DFT results

formula & symmetry & system & functional & result \\
\hline
Gd$_{2}$B$_{3}$ & Cmcm & - & r²SCAN & modulus of elasticity in shear 76 GPa; Young's modulus E 176 GPa \\
VBr$_{2}$ (vanadium(II) bromide) & P$\bar{3}$m1 & double counting: following, kelvin: 600 & PBEsol+DMFT at 600 K, paramagnetic & max. long-lived local moment m$_{z}$ (DMFT, PM phase) 3.0 μB; largest instantaneous local magnetic moment along one axis from DMFT 3.08 μB \\
Co$_{8}$H & R$\bar{3}$m & - & r²SCAN & total magnetic moment per atom 0.00 Bohr magnetons per atom \\
Tl$_{7}$Mn$_{2}$F$_{11}$ & C2/m & - & r2SCAN+U & ΔH$_{f}$ -2.22 eV/atom \\
antifluorite sodium selenide & - & element: Na & r2SCAN+rVV10 & binding energy of the most easily removed Na atom 3.33 eV; deintercalation potential of the least strongly bound Na atom 3.33 V; volume occupied by the most loosely bound sodium atom 0.8 Å^3; change in total magnetization of the cell upon extraction of one sodium atom 1 μB \\
Sr$_{2}$PbZrO$_{5}$ & Ima2 & - & r²SCAN & ΔH$_{f}$ -2.88 eV/atom \\
KCuCo$_{3}$O$_{8}$ & C2/m & - & r2SCAN+U & volume per atom 13.7 A^3/atom \\
LuTiVB$_{6}$ & P$\bar{6}$m2 & - & r²SCAN & crystal density 6.91 g/cm3; cohesive energy E$_{c}$ 6.49 eV/atom; D(E$_{F}$) 0.14 per eV per atom \\
Mg$_{2}$MnAs$_{2}$ & Ibam & - & GGA-PBE & ΔH$_{f}$ -0.47 eV/atom \\
LuAuSn & F$\bar{4}$3m & - & r²SCAN & crystal density 11.32 g/cm3; decomposition energy (negative if stable) -163 meV/atom; cohesive energy E$_{c}$ 4.55 eV/atom \\
CsLaS$_{2}$ & R$\bar{3}$m & - & r2SCAN+rVV10 & volume per atom 32.3 A^3/atom \\
TmPt$_{2}$Cd & Fm$\bar{3}$m & - & GGA-PBE & volume per atom 19.0 A^3/atom \\